First-principles data

With r2SCAN+D3(BJ), we obtain for Hf3TiS7Se [Cm] a cell parameter a of 13.36 Å, a b-axis lattice constant of 3.595 Å and a unit-cell parameter c of 12.43 Å.
With DFT (r2SCAN), we obtain for Na substituting for Zr in ZrTiAu6 [C2/m] (1 in 4) a cell parameter a of 8.796 Å, a b-axis lattice constant of 4.297 Å, a unit-cell parameter c of 8.535 Å, a mean distance between the dopant and its 12 nearest neighbours of 2.974 Å and a relative variation of the volume per atom of -0.151 %.
Calculations on Nb2Fe3Co [R-3m] with DFT (r2SCAN) yield a cell parameter a of 4.891 Å and a unit-cell parameter c of 11.84 Å.
With r2SCAN+D3(BJ), we obtain for Be substituting for Ag in AgC4N3 [Ima2] (1 in 4) a cell parameter a of 7.572 Å, a unit-cell parameter c of 5.912 Å, a mean distance between the dopant and its 3 nearest neighbours of 1.604 Å and a relative variation of the volume per atom of -3.772 %.
With DFT (r2SCAN), we obtain for O substituting for N in In4NP3 [Pmm2] (1 in 4) a cell parameter a of 4.049 Å, a b-axis lattice constant of 8.099 Å, a unit-cell parameter c of 5.605 Å, a mean distance between the dopant and its 4 nearest neighbours of 2.328 Å and a relative variation of the volume per atom of 0.675 %.
With DFT (r2SCAN), we obtain for a Sn(In) center in InCu2Ba [R-3m] (sublattice concentration 1/8) a cell parameter a of 4.518 Å, a unit-cell parameter c of 17.05 Å, a mean distance between the dopant and its 6 nearest neighbours of 2.636 Å and a relative variation of the volume per atom of -0.135 %.
Calculations on Ba8AuAg3 [R-3m] with DFT (r2SCAN) yield a cell parameter a of 9.676 Å and a unit-cell parameter c of 22.95 Å.
With DFT (r2SCAN), we obtain for a Cs(K) center in GaKH [C2/m] (sublattice concentration 1/24) a cell parameter a of 8.109 Å, a b-axis lattice constant of 4.705 Å, a unit-cell parameter c of 7.384 Å, a mean distance between the dopant and its 4 nearest neighbours of 2.867 Å and a relative variation of the volume per atom of 1.166 %.
With DFT (r2SCAN), we obtain for Sn substituting for In (site 5 of 6) in In6PAs2Sb3 [P1] (1 in 12) a cell parameter a of 4.479 Å, a b-axis lattice constant of 7.777 Å, a unit-cell parameter c of 11.79 Å, a mean distance between the dopant and its 4 nearest neighbours of 2.764 Å and a relative variation of the volume per atom of 1.047 %.
Calculations on ordered Zr0.5Ti0.5Fe [P4/mmm] with DFT (r2SCAN) yield a cell parameter a of 3.047 Å and a unit-cell parameter c of 6.120 Å.
Calculations on BaSi2TeO8 [C2/m] with hybrid DFT (HSE06) yield a cell parameter a of 8.141 Å, a b-axis lattice constant of 5.249 Å and a unit-cell parameter c of 8.028 Å.
Calculations on V2FePt6 [P-62m] with DFT (r2SCAN) (remark: not the ground state) yield a cell parameter a of 7.420 Å, a unit-cell parameter c of 2.727 Å, a D_calc of 16.97 g/cc, a mean distance to the closest neighbouring atom of 2.628 Å and a minimum atomic pair distance r_min of 2.590 Å.
With DFT (r2SCAN), we obtain for a Ge(Sn) center in SnTaK2O6 [Fm-3m] (sublattice concentration 1/4) a cell parameter a of 8.012 Å, a mean distance between the dopant and its 6 nearest neighbours of 1.944 Å and a relative variation of the volume per atom of -2.452 %.
With DFT (r2SCAN), we obtain for ordered BaMg0.5Zn1.5Al2 [P-4m2] a cell parameter a of 4.508 Å and a unit-cell parameter c of 11.57 Å.
With DFT (r2SCAN), we obtain for Cu2NbZrSi4 [P4mm] a cell parameter a of 3.623 Å and a unit-cell parameter c of 8.956 Å.
With DFT (r2SCAN), we obtain for a Ta(Y) center in Ir2YSi2 [Cmme] (sublattice concentration 1/6) a cell parameter a of 5.790 Å, a b-axis lattice constant of 5.794 Å, a unit-cell parameter c of 9.756 Å, a mean distance between the dopant and its 16 nearest neighbours of 3.133 Å and a relative variation of the volume per atom of -1.490 %.
With DFT (r2SCAN), we obtain for InSeS [P21/c] a cell parameter a of 5.466 Å, a b-axis lattice constant of 8.683 Å and a unit-cell parameter c of 6.718 Å.
Calculations on a Mg(In) center (site 2 of 2) in BiIn3Te4 [Pmmn] (sublattice concentration 1/12) with DFT (PBEsol) yield a cell parameter a of 6.237 Å, a b-axis lattice constant of 12.48 Å, a unit-cell parameter c of 6.237 Å, a mean distance between the dopant and its 6 nearest neighbours of 3.008 Å and a relative variation of the volume per atom of -0.521 %.
With DFT (r2SCAN), we obtain for Al8W3 [C2/m] a cell parameter a of 9.111 Å, a b-axis lattice constant of 3.658 Å, a unit-cell parameter c of 10.02 Å, a D_calc of 7.774 g/cc, a mean distance to the closest neighbouring atom of 2.629 Å and an angle β between the conventional lattice vectors a and c of 101.0 degrees.
Calculations on a Ti(Zr) center in CuZrGe [Pnma] (sublattice concentration 1/8) with DFT (r2SCAN) yield a cell parameter a of 6.523 Å, a b-axis lattice constant of 3.977 Å, a unit-cell parameter c of 7.361 Å, a mean distance between the dopant and its 16 nearest neighbours of 3.037 Å and a relative variation of the volume per atom of -1.233 %.
Calculations on a Ru(Fe) center (next to 2 Al and 12 Fe) in AlFe3 [P4/mmm] (sublattice concentration 1/24) with DFT (r2SCAN) yield a cell parameter a of 3.036 Å, a unit-cell parameter c of 5.355 Å, a mean distance between the dopant and its 14 nearest neighbours of 2.697 Å and a relative variation of the volume per atom of 1.127 %.
With hybrid DFT (HSE06), we obtain for a C(O) center (site 2 of 3) in monoclinic In2Ge2O7 (dopant: C, 14.3%) a cell parameter a of 6.926 Å, a b-axis lattice constant of 9.481 Å, a unit-cell parameter c of 4.727 Å, a mean separation between the doped site and its nearest neighbour (NN) of 1.517 Å and a relative variation of the volume per atom of 6.993 %.
With DFT (r2SCAN), we obtain for a Mg(Sn) center in chalcopyrite SnZnAs2 (sublattice concentration 1/8) a cell parameter a of 5.830 Å, a unit-cell parameter c of 11.83 Å, a mean distance between the dopant and its 4 nearest neighbours of 2.602 Å and a relative variation of the volume per atom of -0.636 %.
With hybrid DFT (HSE06), we obtain for Ag2GeSTe2 [Cmc2_1] a cell parameter a of 13.30 Å, a b-axis lattice constant of 7.448 Å, a unit-cell parameter c of 6.826 Å, a D_calc of 5.655 g/cc, a mean distance to the closest neighbouring atom of 2.478 Å and a minimum atomic pair distance r_min of 2.312 Å.